Calculated properties

compound	method	remark	electronic density of states near the Fermi level (within about 0.4 eV) [states/eV per atom]	spin polarisation near the Fermi level [%]
L12 Fe$_{3}$Pt	HSE06	doubtful: the cells may be in different spin or electronic states, so their differences needn't come from the stated change	0.583	-73.91